{"compound": "Al2Ta3ZrC2", "space_group": "P3m1, no. 156", "system": "neutral aluminum self-interstitial, 32-atom cell, μi = μi(pure element)", "method": "rev-vdW-DF2", "remark": "doubtful: it includes the strain energy of another functional's geometry", "defect formation enthalpy ΔHf [eV]": 1.2}
{"compound": "ordered PbS0.5Te0.5", "space_group": "P-1, no. 2", "system": "neutral tellurium-on-lead antisite (next to 2 S and 4 Te), 32-atom cell, μi = μi(pure element)", "method": "mBEEF", "remark": "doubtful: it includes the strain energy of another functional's geometry", "defect formation enthalpy ΔHf [eV]": 1.4}
{"compound": "AlLiSe2", "space_group": "I-42d, no. 122", "system": "neutral selenium vacancy, 32-atom cell, μi = μi(pure element)", "method": "HSE06 hybrid DFT", "defect formation enthalpy ΔHf [eV]": 3.5}
{"compound": "In5CuSe8", "space_group": "C2, no. 5", "system": "neutral lithium in an interstitial position, 28-atom cell, μi = μi(pure element)", "method": "WC", "remark": "doubtful: it includes the strain energy of another functional's geometry", "defect formation enthalpy ΔHf [eV]": -0.6}
{"compound": "Ni5Pd2Pt", "space_group": "Pmm2, no. 25", "system": "neutral nickel vacancy (site 5 of 5), 32-atom cell, μi = μi(pure element)", "method": "r2SCAN+rVV10", "remark": "doubtful: it includes the strain energy of another functional's geometry", "defect formation enthalpy ΔHf [eV]": 1.3}
{"compound": "Ni2Co2Hf3Si5", "space_group": "Pmm2, no. 25", "system": "neutral hafnium vacancy (site 2 of 2), 24-atom cell, μi = μi(pure element)", "method": "r2SCAN meta-GGA", "remark": "doubtful", "defect formation enthalpy ΔHf [eV]": 3.0}
{"compound": "InNiCoSb", "space_group": "Pmma, no. 51", "system": "neutral indium-on-antimony antisite, 32-atom cell, μi = μi(pure element)", "method": "PET-OMat-S (machine-learned potential)", "defect formation enthalpy ΔHf [eV]": 0.5}
{"compound": "ferroelectric α-ZnK2Br4", "system": "neutral potassium vacancy (site 2 of 2), 28-atom cell, μi = μi(pure element)", "method": "GGA-PBEsol", "defect formation enthalpy ΔHf [eV]": 4.6}